compound	case	method	remark	result
quartz-type germanium(IV) oxide	Mg-for-Ge substitution, charge +2, spin 2, about C1 symmetry, nucleus: Ge with 4 O at 1.72 to 1.82 Å, 4.24 Å from the atom with the most spin	PBEsol on HSE06 geometries	a lower, rearranged state exists; the ground state is unsure; another electronic state than HSE06's; the isotropic part lacks core polarization	⁷³Ge isotropic HF parameter a 4.45 MHz; anisotropic ⁷³Ge hyperfine coupling constant b (A∥ = a + 2b) 0.04 MHz
2H-tungsten(IV) selenide	N-for-Se substitution adjacent to a N-for-Se substitution, 2H polytype, at the measured lattice, charge 0, Cs symmetry, local vibrational mode: the 2nd highest of 8, shared by the defect's N and N	PBEsol	-	mode frequency (harmonic) 588 cm^-1